First-principles data

Formula; Space group; Theory; Density [g/cm³]; Energy above competing phases [meV/atom]; Cohesive energy [eV/atom]
HfTi₃Si₄O₁₆; P4̄m2; DFT-r2SCAN; 4.79; 105; 6.66